First-principles data

| crystal | system | theory | remark | E_B(Cl 2p3/2) (E_F = 0, calibrated to one experimental line) [eV] |
|---|---|---|---|---|
| Mo(110), with half a layer of O in threefold hollows (2×1) | Cl atom (bonded to Ti; one of 2 alike) of intact adsorbed TiCl4, coverage 0.89 per nm² | r2SCAN ΔSCF on r2SCAN+rVV10 geometries | its lab check passed, but had no case like this; partly dissociated, with a bond stretched by over 18%; at best metastable, as a reacted form is lower | 197.94 |